Simulation summary

| formula | space group | functional | hydrogenic donor ionization energy ED [meV] | hydrogenic donor radius [Å] | ε_static (point-charge screening) |
|---|---|---|---|---|---|
| Mg2CdZn2S5 (magnesium cadmium zinc sulfide) | I-4m2, #119 | DFT-r2SCAN | 58.6 | 15.9 | 7.7 |
| MgZn4S5 (magnesium zinc sulfide) | P3m1, #156 | DFT-r2SCAN | 48.9 | 18.2 | 8.1 |